DFT results

crystal  case  functional  remark  mean bond length ⟨r⟩ of the stretching bonds [angstrom]  longitudinal interatomic force constant (Cartesian IFC) of the bond [eV/Å²]  participation of the named motion in the band [%]
Q³ α-cristobalite SiO<sub>2</sub>(101) surface (4.9 SiOH nm⁻²)  band of the Si-O stretch of OH bonded to Si (mixed with the motion of the slab's own bonds; bend of OH bonded to Si; the lower in wavenumber of 2 such; 2 modes per cell) at the reacting site after the step Mg-O-H* + HfCl4 → Mg-O-HfCl3* + HCl (earlier: MgCp2 binds at O-H and loses Cp as CpH, then H2O replaces the grafted group's Cp with OH, releasing CpH), A<sub>cell</sub> = 1.6 nm²  r2SCAN+rVV10  the product may have lower forms  1.629  26.5  51